Calculated properties

Calculations on HfZrO₄(110) [P1̄] on a Ti(101̄0) [P6₃/mmc] substrate, which rearranged with r2SCAN+rVV10 (remark: this method missed its lab check) yield an out-of-plane electronic dielectric constant of the film of 4.84.
With r2SCAN+rVV10, we obtain for Pnma YScO3(110) on monolayer MoS2 (remark: this method missed its lab check) an out-of-plane electronic dielectric constant of the film of 4.36.
With r2SCAN+rVV10, we obtain for Fm-3m MgO(100) on P63/mmc Co(0001) (remark: this method missed its lab check) an out-of-plane electronic dielectric constant of the film of 3.02.
With r2SCAN+rVV10, we obtain for HfO₂(010) [Pbca] on a HfN(100) [Fm3̄m] substrate (remark: this method missed its lab check) an out-of-plane electronic dielectric constant of the film of 4.88.
With r2SCAN+rVV10, we obtain for SiO₂(001) [I4̄2d] (distorted by relaxation) on a NbN(100) [Fm3̄m] substrate (remark: carriers leaked into the film; this method missed its lab check) an out-of-plane electronic dielectric constant of the film of 2.25.
With r2SCAN+rVV10, we obtain for MgF₂(100) [P4₂/mnm] on a 1L-WS₂ substrate (remark: this method missed its lab check) an out-of-plane electronic dielectric constant of the film of 1.96.
Calculations on CaZrO₃(010) [Pnma] on a NiSi₂(110) [Fm3̄m] substrate with r2SCAN+rVV10 (remark: this method missed its lab check) yield an out-of-plane electronic dielectric constant of the film of 4.23.
Calculations on P63mc BeO(10-10) on Pm-3m RuAl(100) with r2SCAN+rVV10 (remark: this method missed its lab check) yield an out-of-plane electronic dielectric constant of the film of 2.95.
With r2SCAN+rVV10, we obtain for Fm-3m BaF2(110) on P42/mnm IrO2(100) (remark: this method missed its lab check) an out-of-plane electronic dielectric constant of the film of 2.30.
With r2SCAN+rVV10, we obtain for Fm-3m SrF2(111) on Fm-3m Rh(111) (remark: this method missed its lab check) an out-of-plane electronic dielectric constant of the film of 2.18.
Calculations on BaZrO₃(100) [Pm3̄m] on an Au(100) [Fm3̄m] substrate with r2SCAN+rVV10 (remark: this method missed its lab check) yield an out-of-plane electronic dielectric constant of the film of 4.51.
Calculations on Si₂N₂O(010) [Cmc2₁] on a phosphorene substrate, which rearranged with r2SCAN+rVV10 (remark: this method missed its lab check) yield an out-of-plane electronic dielectric constant of the film of 3.27.
With r2SCAN+rVV10, we obtain for BaZrO₃(100) [Pm3̄m] on a RuO₂(100) [P4₂/mnm] substrate (remark: this method missed its lab check) an out-of-plane electronic dielectric constant of the film of 4.51.
Calculations on La₂Si₂O₇(011) [P2₁/c] on a 1L-WS₂ substrate with r2SCAN+rVV10 (remark: this method missed its lab check) yield an out-of-plane electronic dielectric constant of the film of 3.26.
With r2SCAN+rVV10, we obtain for Fm-3m CaF2(111) on P-6m2 WN(0001) (remark: this method missed its lab check) an out-of-plane electronic dielectric constant of the film of 2.21.
With r2SCAN+rVV10, we obtain for P31c Si3N4(10-10) on Fm-3m Al(110), which rearranged (remark: this method missed its lab check) an out-of-plane electronic dielectric constant of the film of 4.07.
Calculations on R-3c Ga2O3(0001) on P63/mmc Co(0001) with r2SCAN+rVV10 (remark: this method missed its lab check) yield an out-of-plane electronic dielectric constant of the film of 3.94.
Calculations on Fm-3m ZrO2(110), distorted by relaxation, on Fm-3m Ag(110) with r2SCAN+rVV10 (remark: this method missed its lab check) yield an out-of-plane electronic dielectric constant of the film of 5.02.
Calculations on P42/nmc ZrO2(001) on P63/mmc Co(10-10) with r2SCAN+rVV10 (remark: this method missed its lab check) yield an out-of-plane electronic dielectric constant of the film of 4.69.
With r2SCAN+rVV10, we obtain for BaF₂(111) [Fm3̄m] on a 1L-WS₂ substrate (remark: this method missed its lab check) an out-of-plane electronic dielectric constant of the film of 2.30.
With r2SCAN+rVV10, we obtain for SrHfO₃(010) [Pnma] on a Fe(100) [Im3̄m] substrate (remark: this method missed its lab check) an out-of-plane electronic dielectric constant of the film of 4.09.
Calculations on BaF₂(111) [Fm3̄m] on a WC(101̄1) [P6̄m2] substrate with r2SCAN+rVV10 (remark: this method missed its lab check) yield an out-of-plane electronic dielectric constant of the film of 2.30.
Calculations on R-3c LaAlO3(01-12), distorted by relaxation, on Pnma SrRuO3(010) with r2SCAN+rVV10 (remark: this method missed its lab check) yield an out-of-plane electronic dielectric constant of the film of 4.42.
Calculations on MgAl₂O₄(100) [Fd3̄m] on a Pt(100) [Fm3̄m] substrate with r2SCAN+rVV10 (remark: this method missed its lab check) yield an out-of-plane electronic dielectric constant of the film of 2.94.
Calculations on YF₃(010) [Pnma] on a TaC(100) [Fm3̄m] substrate with r2SCAN+rVV10 (remark: this method missed its lab check) yield an out-of-plane electronic dielectric constant of the film of 2.59.
Calculations on LaAlO₃(110) [Pm3̄m] (distorted by relaxation) on an IrO₂(100) [P4₂/mnm] substrate with r2SCAN+rVV10 (remark: this method missed its lab check) yield an out-of-plane electronic dielectric constant of the film of 4.46.
Calculations on Pm-3m BaZrO3(100) on P63/mmc Ti(10-10) with r2SCAN+rVV10 (remark: this method missed its lab check) yield an out-of-plane electronic dielectric constant of the film of 4.53.
With r2SCAN+rVV10, we obtain for HfZrO₄(001) [P2₁] on a TaN(100) [Fm3̄m] substrate (remark: carriers leaked into the film; this method missed its lab check) an out-of-plane electronic dielectric constant of the film of 4.79.
Calculations on AlGaN₂(010) [Pmc2₁] on a Ni(100) [Fm3̄m] substrate with r2SCAN+rVV10 (remark: this method missed its lab check) yield an out-of-plane electronic dielectric constant of the film of 4.76.
Calculations on TeO₂(101) [P4₁2₁2] on a ZrN(100) [Fm3̄m] substrate with r2SCAN+rVV10 (remark: this method missed its lab check) yield an out-of-plane electronic dielectric constant of the film of 5.25.
Calculations on BaTiO₃(110) [P4mm] (distorted by relaxation) on a 1L-MoSe₂ substrate with r2SCAN+rVV10 (remark: carriers leaked into the film; this method missed its lab check) yield an out-of-plane electronic dielectric constant of the film of 5.59.
Calculations on P42/nmc HfO2(001), distorted by relaxation, on Im-3m Ta(100) with r2SCAN+rVV10 (remark: this method missed its lab check) yield an out-of-plane electronic dielectric constant of the film of 4.53.